Within r2SCAN+rVV10, a surface O atom (bonded to 4 Zn; 1.7 Å below the adsorbate-free surface's top heavy atom) beside reacted hexafluoroacetylacetone (enol) (split into C5HF6O2 (on Zn) and H (on O)) on fluorinated wurtzite-phase ZnO(10-10) carrying 11.9 F/nm² (0.75 nm⁻² coverage) (remark: the surface is metastable, as it has a lower form; other products may be lower) is found to have a length of the shortest oxygen–zinc bond of 1.88 Å and a distance from O to its farthest bonded Zn neighbor of 2.12 Å.